Simulation summary

[ωB97M-V//ωB97X-D3(BJ)] gas-phase protolysis Rh(acac)3 + CH3OH → Rh(CH3O)(acac)2 + Hacac, Hacac: acetylacetone (enol), acac: acetylacetonate: Eckart-barrier tunneling enhancement factor at the highest saddle point at 100 °C = 1, Eckart-barrier tunneling enhancement factor at the highest saddle point at 200 °C = 1, Eckart-barrier tunneling enhancement factor at the highest saddle point at 300 °C = 1, Eckart-barrier tunneling enhancement factor at the highest saddle point at 400 °C = 1
[r2SCAN+rVV10] adsorbate-free (010) face of NiSi (Miller indices referred to the Pnma cell with b shortest), HfCl4 adsorbed on a full inhibitor layer of butanethiol (bound by BuSH → C4H9S* + H*; 4.4 per nm²), 1.13 nm² cell (remark: not checked against measurements; the slab has a lower form): adsorption energy for molecular (undissociated) adsorption, negative if favorable = -0.62 eV
[PBE0-D3(BJ)] gas-phase reaction [BH2(OMe)]2 → 2 BH2(OMe) (remark: not checked against measurements): ΔH_298K of dissociation = 50.7 kJ mol⁻¹, reaction entropy ΔS_r (298 K, 1 bar) = 188 J/(mol K)
[r²SCAN] strontium interstitial in hydrogenated SiCN glass, 39 at.% hydrogen, Fermi level at mid-gap (remark: not checked against measurements; the glass is a bond-switching model; no lower charge was tried): equilibrium charge state = 0.00 e
[GGA-PBEsol] amorphous SiO2 with 4.1 OH/nm², band of the Hf-Cl stretch of Cl bonded to Hf (one mode per cell) at the reacting site before the step O-H* + (O)2HfCl2* → (O)3HfCl* + HCl (earlier: HfCl4 binds at O-H and loses Cl as HCl, then the grafted group loses Cl as HCl to another O-H), 1.5 nm² cell (remark: not checked against measurements; one small patch, and a learned potential made the glass; less sure, as it couples to atoms that were held; rough, from few k-points): in-plane IR intensity per cell (x + y) = 7.6 km/mol
[HISS] normal In-O bond near the interface of amorphous Al2O3 on bixbyite In2O3(001), 0.3 Å into the amorphous Al2O3 from interface 1, total charge 0, reaction: In-O + H2 → In-H + H-O (remark: one path at one site in one model; the bonds that change differ from those named; not checked against measurements): relative energy of the initial state (zero: separated neutral site and H2 gas molecule) = 1.17 eV, TS energy referenced to the separated reactants, neutral site and gas-phase H2 = 1.48 eV
[B2GP-PLYP-D3(BJ)//ωB97X-D3(BJ)] gaseous Sn(hmds), name: (bis(trimethylsilyl)amido)tin (remark: not checked against measurements): vertical IE = 6.01 eV, adiabatic ionisation potential (AIP) = 5.66 eV, vertical electron affinity (VEA) = 0.74 eV, electron affinity (adiabatic) = 1.05 eV, negative-ion vertical detachment energy = 1.23 eV
[transition-state theory on rev-vdW-DF2//r2SCAN+rVV10] otherwise H-passivated Ge(001)-2×1 surface, reaction SiH3* + H* → SiH2* + H2(g) (elimination from an adsorbed fragment; the group's H leaves with the other site's H) at neighbouring atoms of two dimers in one row (Ge-SiH3 and Ge-H), 2.56 nm² cell (remark: not checked against measurements; may be too high, as the path was followed without spin): log10 of the rate constant in s⁻¹ at 300 °C = -5.0, log10 of the rate constant in s⁻¹ at 400 °C = -2.2, log10 of the rate constant in s⁻¹ at 500 °C = -0.1
[LC-ωPBE-D3(BJ)/SMD//B3LYP-D4] HF2⁻-induced splitting of Si(OSiH3)2F-OSiH3 (SiO2 model cluster) at its Si–O bond under aqueous conditions, 3 further explicit waters, etchant at 1 mol/L, associative path (remark: this method missed its lab check; the change with temperature is unreliable; B3LYP-D4 and ωB97M-V disagree, so the saddle may be misplaced): log10 of the pseudo-first-order Eyring rate constant per bond in s⁻¹ at 80 °C and 1 mol/L etchant = 3.0
[r2SCAN ΔSCF on HSE06 geometries] (001)-oriented monoclinic HfO2 on amorphous SiO2, Si atom (bonded to 4 O at 1.60 to 1.65 Å; 3.5 Å from the defect's centre; 4.3 Å into the amorphous SiO2 from the interface) at interstitial H (charge +1; 6.7 Å into the amorphous SiO2 from the interface) in a stack (remark: atoms' shifts narrowly missed their lab check; one small model of the interface; the frozen core made Si's shifts 12% too large in test molecules): Si 2p core-level shift relative to the same atom in the defect-free structure = 0.81 eV
[transition-state theory on rev-vdW-DF2//r2SCAN+rVV10] otherwise H-covered Si(001)-2×1, reaction SiH3Cl(g) → SiH3* + Cl* (dissociative adsorption) at neighbouring atoms of two dimers in one row (bare Ge and bare Ge), 2.36 nm² cell (remark: r2SCAN+rVV10 missed its lab check on barriers): common logarithm of the barrier-crossing frequency per free site, in s⁻¹, from the gas at 1 Torr and 400 °C = 4.4, common logarithm of the barrier-crossing frequency per free site, in s⁻¹, from the gas at 1 Torr and 600 °C = 3.9, common logarithm of the barrier-crossing frequency per free site, in s⁻¹, from the gas at 1 Torr and 800 °C = 3.6, common logarithm of the barrier-crossing frequency per free site, in s⁻¹, from the gas at 1 Torr and 1000 °C = 3.4, log₁₀ of the first-order rate constant for reaction from the adsorbed state, in s⁻¹, at 400 °C = 11.0, log₁₀ of the first-order rate constant for reaction from the adsorbed state, in s⁻¹, at 600 °C = 11.1
[HSE06 on r2SCAN geometries] amorphous InGaZnO_x (In/Ga/Zn molar ratio 1/4/1), O atom (bonded to 4 Ga; 3.21 Å from the defect) at an O vacancy holding one H (charge -1; as H on metal; the missing O was bonded to 3 Ga; nearest metals Ga at 1.8 Å, Ga at 2.0 Å, Ga at 2.3 Å, In at 2.8 Å and Ga at 2.9 Å) (remark: such values missed their lab check; a learned potential made the glass; metals trap two of the electrons, and in HSE06 such forms are almost never as stable as charge +1; includes a lasting rearrangement of the glass): oxygen-17 quadrupolar coupling C_Q = -2.54 MHz
[RPBE//rev-vdW-DF2] reaction CH3N(C)CH2C(CH2)O* + O* → CH3N(C)CH2C(CH)O* + OH* on the Ni(111) surface: activation barrier from reactants adsorbed at infinite separation = 1.25 eV
[transition-state theory on ωB97M(2)//PBE0-D3(BJ) with Lindemann falloff] gas-phase reaction SiF(CH3)3 → SiF(CH2)(CH3) + CH4 (remark: the same calculation in ωB97M-V missed its lab check on main-group rates): base-10 logarithm of the reaction rate constant in s⁻¹ at 300 °C in N2 at 100 Pa = -20.4
[HSE06 ΔSCF on r2SCAN geometries] amorphous In-Ga-Zn oxide (In:Ga:Zn = 2:3:1), O atom (neighbours Ga at 1.88 Å (which has 4 O), Zn at 1.94 Å (4 O), In at 2.33 Å (5 O); 1.53 Å from the defect) at an O vacancy (charge +2; the missing O was bonded to 2 In, 1 Ga and 1 Zn; nearest metals Ga at 1.7 Å, Zn at 2.1 Å, In at 2.4 Å, In at 2.5 Å and In at 3.5 Å) (remark: not checked against measurements; a learned potential made the glass; includes a lasting rearrangement of the glass; without the cell's charged background, about 0.2 eV higher per unit of positive charge): XPS chemical shift ΔE_b of the O 1s level relative to its mean in the defect-free film = 0.32 eV
[r2SCAN+rVV10//rev-vdW-DF2] an adlayer of CH3O on Ni-terminated δ-Ni2Si(100) (axes b < a < c), 1.05 nm² cell (remark: not checked against measurements): coverage-dependent average formation energy per adsorbate, θ = 1.0 nm⁻², relative to CH4, H2O and H2 in the gas phase = 0.31 eV, coverage-dependent average formation energy per adsorbate, θ = 2.9 nm⁻², relative to CH4, H2O and H2 in the gas phase = 0.33 eV, coverage-dependent average formation energy per adsorbate, θ = 3.8 nm⁻², relative to CH4, H2O and H2 in the gas phase = 0.35 eV, coverage-dependent average formation energy per adsorbate, θ = 5.7 nm⁻², relative to CH4, H2O and H2 in the gas phase = 0.48 eV, coverage-dependent average formation energy per adsorbate, θ = 7.6 nm⁻², relative to CH4, H2O and H2 in the gas phase = 0.56 eV, coverage-dependent average formation energy per adsorbate, θ = 10.5 nm⁻², relative to CH4, H2O and H2 in the gas phase = 0.97 eV